Computed values

formula & space group & system & functional & remark & result \\
\hline
CsAuTe & - & thin (001)-oriented layer, thickness ≈ 14 Å & r2SCAN & - & theoretical band gap 1.61 eV \\
RuPt4NiGe4 & Amm2 & neutral Ge vacancy (next to 2 Ni, 4 Pt and 2 Ru), 30-atom cell, from the pure elements & r²SCAN+SOC & doubtful: it includes the strain energy of another functional's geometry & formation energy 1.98 eV \\
TiTaW$_{2}$(010) surface & Imm2 & thickness t = 6.8 Å & r²SCAN+rVV10 & doubtful: it includes the strain energy of another functional's geometry & surface energy 3.17 J/m² \\
Sc$_{3}$RuGa$_{3}$Ge$_{2}$ & P31m & Ti-on-Sc substitution, 1 of 9 replaced & r2SCAN & - & lattice constant a 6.642 Å; lattice constant c 4.051 Å; mean distance from the doped site to its 15 nearest neighbours 3.090 Å; change in volume per atom -1.120 % \\
Sr4MgZnAs4 & Cm & - & r2SCAN & - & formation energy -1.21 eV per atom \\
alpha-SnSe & Pnma & sheet, 2 layers & r²SCAN+rVV10 & - & mean distance to the nearest neighbour 2.723 Å; height between the outermost atoms 8.739 Å; mean spacing of the layers 5.774 Å \\
Hf$_{2}$RhZn(110) surface & P4/mmm & thickness t = 9.3 Å & PBEsol & - & density of states within about 0.2 eV of the Fermi level 0.799 states/eV per atom \\
Ti$_{2}$SiAsTe$_{2}$ & P$\bar{4}$m2 & - & r²SCAN+D3(BJ) & - & formation energy -0.73 eV per atom \\
Ba$_{2}$ZrSnO$_{6}$ & P4/mmm & neutral O-site vacancy (next to 2 Zr), 30-atom host supercell & r2SCAN & - & mean outward shift of the defect site's first shell of neighbours -0.005 Å; largest shift of a host atom 0.040 Å \\
AgSn$_{5}$(100) surface & Cmmm & thickness t = 7.5 Å & r2SCAN & - & mean distance to the nearest neighbour 2.966 Å; distance between the film's outermost nuclei 5.239 Å; shortest distance between two atoms 2.805 Å \\
beta-OsP$_{4}$(001) surface & P$\bar{1}$ & thickness t = 11.7 Å & r2SCAN & - & electron affinity 4.76 eV \\
ordered Hf$_{0.75}$Zr$_{0.25}$IrSb & P$\bar{4}$2m & - & r2SCAN & - & formation energy -0.75 eV per atom \\
Ta$_{3}$WMo$_{2}$(100) surface & Cmmm & thickness t = 11.5 Å & r2SCAN & - & surface energy 2.79 J/m² \\
CsKAs3 & Fmmm & - & r²SCAN+D4 & - & formation energy -0.53 eV per atom \\
ScZrSi(100) surface & P4/nmm & thickness t = 12.0 Å & MACE-MPA-0 (machine-learned potential) & - & surface energy 1.51 J/m² \\
SrGa$_{2}$Al$_{6}$ & P4/mmm & neutral Al-site vacancy (site 3 of 3), 36-atom host supercell & r2SCAN & - & mean outward shift of the defect site's first shell of neighbours -0.061 Å; largest shift of a host atom 0.178 Å \\
Ba$_{2}$CoPtO$_{6}$ & Fm$\bar{3}$m & Fe-on-Co substitution, 1 of 4 replaced & PBEsol & not the ground state & density of states within about 0.4 eV of the Fermi level 0.576 states/eV per atom; spin polarisation near the Fermi level -53.78 %; net spin moment of the cell 20.43 μB; largest spin moment on one atom 3.402 μB \\
NiCu$_{4}$Al$_{5}$ & P4/mmm & - & r2SCAN & - & theoretical band gap 0.00 eV \\
MnRh3Al4 & P4/mmm & - & PBEsol+DMFT & - & largest lasting moment of a d shell in the paramagnet 1.894 μB; largest instantaneous moment of a d shell 2.535 μB; mass enhancement of the quasiparticles 3.471 \\
Cd$_{2}$HgSSe$_{2}$ & Cmc2$_{1}$ & - & Stillinger-Weber (force field) & - & lowest optical phonon at the zone centre (negative if imaginary) 64.89 cm⁻¹ \\
ordered Cd$_{0.2}$Hg$_{0.2}$Zn$_{0.6}$Te(11$\bar{2}$0) surface & R3m & thickness t = 6.6 Å & r²SCAN+D4 & - & surface energy 0.35 J/m² \\
NbWMo(110) surface & C2/m & thickness t = 7.8 Å & PBEsol & - & density of states within about 0.2 eV of the Fermi level 0.906 states/eV per atom \\
CdVO$_{3}$ & Pnma & neutral O-site vacancy (4-fold site), 40-atom cell, μ$_{i}$ = μ$_{i}$(pure element) & r²SCAN+D3(BJ) & doubtful: it includes the strain energy of another functional's geometry & formation energy 4.21 eV \\
ScZn$_{2}$SbO$_{6}$ & R3 & neutral Sb on the Sc site, 40-atom host supercell & RS-DDH & - & theoretical widest gap near the Fermi level 3.338 eV; theoretical gap between filled and empty levels 3.338 eV \\
ordered Ga$_{0.5}$Al$_{1.5}$BAs$_{3}$ & P3m1 & Ge-on-As substitution (site 3 of 6), 1 of 24 replaced & HSE06 & doubtful & net spin moment of the cell 0.000 μB; largest spin moment on one atom 0.000 μB \\
MgY2CrB & P4/mmm & - & r2SCAN & - & net magnetic moment 0.55 μB per atom \\
MgCo$_{4}$Sn$_{6}$(001) surface & I$\bar{4}$2m & thickness t = 4.7 Å & PBEsol & - & surface energy 1.37 J/m² \\
YAgZrS$_{4}$ & Imma & I-on-S substitution (next to 1 Ag, 2 Y and 1 Zr), 1 of 16 replaced & LDA & doubtful: it includes the strain energy of another functional's geometry & substitution energy 0.50 eV \\
CoAlCl$_{6}$ & C2 & - & r²SCAN+rVV10 & - & theoretical smallest direct gap 1.960 eV \\
La$_{2}$Sc$_{2}$Ge$_{2}$N(100) surface & I4/mmm & thickness t = 10.9 Å & PBEsol & - & theoretical band gap 0.00 eV \\
BaInP(100) surface & P4/nmm & thickness t = 11.3 Å & r²SCAN+SOC & - & surface energy 0.61 J/m² \\
hashemite (BaCrO$_{4}$) & - & (100)-oriented surface, thickness t = 4.5 Å & HSE06 & - & ionization potential 7.74 eV \\